HfSe3 (P2_1/m, No. 11), substitutional La impurity at the Hf site (LaHf), 1 of 8 replaced by rVV10 => mean density of states in a window of roughly ±0.4 eV centred on EF 0.310 states/eV per atom
AsCr3Cu2S8 (R-3m, No. 166), neutral As-on-Cr antisite defect (AsCr), cell size N_atoms = 28 by PBEsol+DMFT => maximum long-time d-shell magnetic moment in the paramagnetic phase 2.891 Bohr magnetons, maximum equal-time d-shell moment 3.163 Bohr magnetons
Cu11Sb3 (Pm, No. 6), substitutional Co impurity at the Cu site (CoCu) (site 6 of 6), 1 of 22 replaced by PET-OMat-S (machine-learned potential) => substitution energy E_sub 0.46 eV
AlHf2Nb (Cmcm, No. 63), (010) facet, 4.9-Å-thick slab by DFT (r2SCAN) => E_surf 2.14 J m-2
CrPt5 (P4/mmm), (110) surface, 3.8 Å film by DFT (r2SCAN) (remark: doubtful) => E_surf 2.08 J m-2
BPt2 (P6_3/mmc, No. 194), substitutional Co impurity at the Pt site (CoPt), 1 of 16 replaced by DFT (PBEsol) (remark: doubtful) => net μ_spin per cell 1.167 Bohr magnetons
GeMn3Ta2 (P6_3/mmc, No. 194), neutral Ta vacancy (VTa), cell size N_atoms = 36 by DFT (r2SCAN) => mean density of states in a window of roughly ±0.4 eV centred on EF 0.810 states/eV per atom, spin polarization P close to the Fermi level 3.63 %, net μ_spin per cell 28.19 Bohr magnetons, maximum spin magnetic moment on a single atom 2.234 Bohr magnetons
N7NbTi5Zr (Cm, No. 8), substitutional P impurity at the N site (PN) (site 1 of 7), 1 of 21 replaced by hybrid DFT (HSE06) => substitution energy E_sub 3.49 eV
Sc2C (P-3m1), Ag substituting for Sc, 25% Ag by hybrid DFT (HSE06) => mean density of states in a window of roughly ±0.4 eV centred on EF 0.433 states/eV per atom
Ge4Ni5Pd3 (Pm, No. 6) by optB88-vdW => mean density of states in a window of roughly ±0.4 eV centred on EF 0.489 states/eV per atom
MnTa (Pm-3m, No. 221), (110) facet, 8.6-Å-thick slab by optB88-vdW => mean density of states in a window of roughly ±0.2 eV centred on EF 0.811 states/eV per atom, spin polarization P close to the Fermi level -26.43 %, maximum spin magnetic moment on a single atom 1.497 Bohr magnetons
Al2NiRh, film, in (110) orientation,, ~12 Å thick by DFT (r2SCAN) => mean density of states in a window of roughly ±0.2 eV centred on EF 0.488 states/eV per atom